First-principles data

Experiment gives Cu2Se (fluorite, Fm-3m) a band gap of 1.2 eV (300 K, direct, uncertain). Cu₂Se (dicopper selenide) (space group #96) was studied in GGA-PBEsol, where its calculated Eg^dir equals 0.72 eV.
Within r²SCAN, Hf2Os4InSb (space group P4/mmm) is found to have a modulus of rigidity (G) of 123 GPa and an elastic modulus of 315 GPa.
Rb₂Na₂Bi₂Si₂O₁₃C₂ (space group #5) was studied in r2SCAN+rVV10, where its total magnetic moment per atom equals 0.0 Bohr magnetons per atom.
Within r2SCAN+U, RhNi₁₅Mg₈O₂₄ (space group #35) is found to have a formation energy per atom of -1.8 eV atom⁻¹.
A neutral Ag vacancy defect in In₃AgTe₂Se₃ (space group #1) (Ag-rich) was studied in r2SCAN+rVV10, where its ΔEf equals 1.1 eV.
Within r2SCAN+rVV10, LiAs₃O₈ (space group #15) is found to have a bulk modulus K of 185 GPa.
Within r²SCAN, V₃La₂K₃O₁₂ (space group #230) is found to have a volume of 16 Å3/atom.
CoAlTe3 (space group R3m) was studied in r2SCAN+rVV10 (remark: without spin-orbit coupling), where its calculated band gap equals 0.3 eV.
Nb2Ga2GeSi (space group Pmma) was studied in r²SCAN, where its formation energy per atom equals -0.4 eV atom⁻¹.
Al₂Os₂Fe₂WTi(101) surface (space group #122) (nonmagnetic calculation) was studied in r²SCAN, where its work function φ equals 4.1 eV.
τ-Co₂₃B₆(111) surface was studied in r²SCAN, where its DFT-r2SCAN adsorption energy of atomic fluorine equals -0.65 eV.
Ni₂₃Li₂O₂₄ (space group #10) was studied in r2SCAN+U, where its modulus of rigidity (G) equals 95 GPa and its elastic modulus equals 246 GPa.
Within r²SCAN, ZrSrN₂ (space group #166) is found to have a high-frequency dielectric constant ε∞ (r2SCAN) of 9.07.
Within r2SCAN, against HSE06's band edges, N substituting for O in Ca₄BaO₅ (space group #166) is found to have a donor ionization energy ΔED from the conduction band edge of 2.64 eV, an EA − EV of 2.20 eV and an energy depth of the deepest N-related level of 1.54 eV.
Ca23ZrW7PoO48 (space group P-1) was studied in r2SCANh, where its D_calc equals 5.27 g cm⁻³ and its ΔE vs. competing phases equals 31 meV/atom.
Within r²SCAN, Ni₁₄Nb₂Ta₂TiTe(001) surface (space group #115) (nonmagnetic calculation) is found to have a surface formation energy of 0.1 J/m^2.
Mo₁₆Mg₈O₃₁N (space group #1) (element: Mo) was studied in PBEsol+U+V, where its mean U_LR equals 4.31 eV, its average intersite interaction V with the ligands from linear-response theory equals 0.84 eV and its d-orbital contribution to the valence band maximum from PBEsol+U+V equals 63 %.
Within r2SCANh, In14CrGe6S28 (space group P1) is found to have a D_calc of 4.32 g cm⁻³ and a ΔE vs. competing phases of 86 meV/atom.
Within r²SCAN, the (010) surface of Pt3PbSb2 (space group Cmcm) is found to have a H₂S adsorption energy ΔE_ads in the molecular state from r2SCAN of -0.15 eV.
Pd5AlTe2 (space group I4/mmm) was studied in r²SCAN, where its D_calc equals 8.87 g cm⁻³, its ΔE vs. competing phases equals 190 meV/atom, its energy of cohesion equals 3.95 eV atom⁻¹ and its DOS(EF) equals 0.52 per eV per atom.
Within a learned potential (on structures that it relaxed and DFT didn't), Mn₄Mg₂₁Ca₃O₃₂ (space group #65) (ion: Cu, by: interstitial, directions: 1) is found to have a copper interstitial migration energy along the most favorable pathway (machine-learning potential) of 4.84 eV.
Within r²SCAN, Cu₂ZrScAs₃ (space group #160) is found to have a calculated band gap of 0.0 eV.
Within r2SCAN+rVV10, ZrIBr₂ (space group #5) is found to have a formation energy per atom of -1.4 eV atom⁻¹.
The (100) surface of Cs8Li4Ga3AlAs8 (space group C2) was studied in r2SCAN+rVV10, where its depth of the conduction band minimum below the vacuum level in semilocal DFT equals 0.18 eV and its E_vac − E_VBM (semilocal DFT) equals 1.32 eV.
Within r²SCAN, Co₅MnLu₂B₂ (space group #127) is found to have a volume of 12 Å3/atom.
Within r²SCAN, HgCd3O4 (space group I-42m) is found to have a modulus of rigidity (G) of 11 GPa and an elastic modulus of 32 GPa.
Within the RPA on the rivals' mixture (on r2SCAN's orbitals), Sn₃ZrO₈ (space group #18) is found to have a RPA energy with respect to decomposition products of 38 meV/atom.
Sc3C2 (space group P2/m) was studied in r²SCAN (remark: the magnetic order is undecided), where its largest atom-resolved magnetic moment equals 0.06 Bohr magnetons, its magnetisation μ0M equals 0.00 T and its abs(P(EF)) equals 0.00 %.
Within r²SCAN, AlOsRe₄WV₃(103) surface (space group #139) is found to have a surface formation energy of 3.6 J/m^2.
Within HSE, Cs₂S (caesium sulphide) (space group #140) is found to have a calculated Eg^dir of 1.63 eV.
Within PET-MAD, on structures that it relaxed and DFT didn't, Co₆LiGe₆(101̄1) surface (space group #191) (remark: on (10−11), with the saddle 0.08 eV below the gas) is found to have an Ea(H₂O(g) dissociative adsorption, MLIP//MLIP) of 0.00 eV.
Within r²SCAN, AgLuSe₂ (space group #62) is found to have a modulus of rigidity (G) of 26 GPa and an elastic modulus of 68 GPa.